Computed values

When CaIn2Te4 (I422) is calculated with r2SCAN, of the electrons alone, at long wavelengths, the n_max − n_min is 0.532 and the refraction index is 3.019. When CsAsSe2 (#8) is calculated with an optimally tuned hybrid with spin-orbit coupling, the calculated band-gap energy is 3.22 eV. We ran DFT-r2SCAN on MgBeF4 (#63) and found that its ρ_calc is 2.87 g/cm³, its ΔE vs. competing phases is 35 meV/atom and its cohesive energy (E_coh) is 5.14 eV atom⁻¹. We ran DFT-HSE06 on Rb2Sn2O3 (#166) and found that its calculated band-gap energy is 1.79 eV. We ran DFT-HSE06 on monoclinic Cu2SiS3 (Cc) and found that its E_form is -0.58 eV atom⁻¹. We ran Boltzmann equation in r2SCAN on half-Heusler ZrNiGe (F-43m) (temperature: 300) and found that its orientationally averaged κ_lat at 300 K from r2SCAN is 20.2 W/m·K. When Hg2Zn2(SO4)3 (#63) is calculated with r2SCAN+rVV10, the ρ_calc is 5.45 g/cm³, the ΔE vs. competing phases is 13 meV/atom and the cohesive energy (E_coh) is 3.95 eV atom⁻¹. We ran DFT-PBEsol on Zr6ReSb2 (#189) (wavelength: 633, thickness: 10) and found that its colour coordinate b* is 2, its chroma in the L*a*b* color space is 2, its planar-surface αs is 42 %, its luminous transmittance in daylight (10 nm film) is 22 %, its width of the energy window where the principal components of Re ε differ in sign is 0.00 eV and its difference in %R between polarizations (λ = 633 nm) is 2 points.